* non-crystalline In–Ga–Zn oxide with [In]:[Ga]:[Zn] = 3:1:1, In atom (with a share of the trapped electrons; neighbours O at 2.03, 2.26 and 2.30 Å; nearest metal Ga at 2.66 Å; 1.45 Å from the defect) at an O vacancy (charge 0; the missing O was bonded to 2 In and 1 Ga; nearest metals In at 1.4 Å, Ga at 1.8 Å, In at 2.9 Å, In at 3.3 Å and Zn at 3.5 Å): HSE06 ΔSCF on r2SCAN geometries (remark: not checked against measurements; a learned potential made the glass; includes a lasting rearrangement of the glass) core-level In 3d binding-energy shift (relative to its element's mean in the defect-free film) 0.17 eV